Calculated properties

formula	symmetry	method	colour CIELAB (L*)	colour CIELAB (a*)	colour CIELAB (b*)	colour CIELAB (C*)
tetragonal CuPd2Zr3	P4/mmm, No. 123	r2SCAN	81	-1	31	31
orthorhombic Ru6Ti5Zr	Immm, No. 71	r2SCAN	81	1	-2	2
rhombohedral Al6NiY2Si4	R-3m, No. 166	r2SCAN	75	4	3	6
orthorhombic NiVAs2	Pnma, No. 62	r2SCAN	76	1	2	2
tetragonal InIr2Mg2Sc5	P4/mbm, No. 127	r2SCAN	75	0.00	3	3
LaNiIr2	R-3m	r2SCAN	84	1	5	5
orthorhombic SnLa2Sb	Cmcm, No. 63	r2SCAN+rVV10	70	1	0.00	1
MgAg3Au4	I4/mmm	r2SCAN	90	4	12	13
orthorhombic RuLa5Te2	Pbam, No. 55	r2SCAN+rVV10	74	0.00	11	11
orthorhombic AuNb3N	Cmcm, No. 63	r2SCAN	79	0.00	1	1
orthorhombic AlCuNi	Cmcm, No. 63	r2SCAN	79	2	23	23
monoclinic RuSi	P21/c, No. 14	r2SCAN	74	-1	-4	4
monoclinic PtTe2Br	C2/m, No. 12	r2SCAN+rVV10	77	-3	-9	9
tetragonal Pt6UY	P4/mmm, No. 123	r2SCAN	80	-3	-4	5
monoclinic Bi2Pt2Sr	P21/m, No. 11	r2SCAN+rVV10	73	2	6	6
cubic Ni16Ti7Sc6	Fm-3m, No. 225	r2SCAN	79	2	4	5
Zr4GaAlC2	P-6m2	r2SCAN	72	4	-2	5
monoclinic Sc3Y2Se6	C2/m, No. 12	r2SCAN	38	5	-21	22
rhombohedral Al4Ir2NiY	R-3m, No. 166	r2SCAN	77	-4	7	8
orthorhombic Ga4CuPtY2	Amm2, No. 38	r2SCAN	78	1	4	4
rhombohedral CuRu2Y4	R-3m, No. 166	r2SCAN	79	0.00	6	6
YZn5	P6/mmm	r2SCAN	80	3	4	5
tetragonal Mn5CrV4	P4/mmm, No. 123	r2SCAN	74	3	0.00	3
orthorhombic SnInMo	Fddd, No. 70	r2SCAN	74	1	0.00	1